Rb3Al2GaBi3H3 (R3), +3% uniaxial strain along [1-100], other dimensions held; SevenNet-0+D3(BJ) (machine-learned potential); E_strained − E_unstrained 3.003 meV per atom; axial stress under uniaxial loading (tensile positive) 1.121 GPa
Zr3Ti3Ge2As (P-62m), (0001) in-plane biaxial strain of +2%; r2SCAN (remark: doubtful); E_strained − E_unstrained 9.399 meV per atom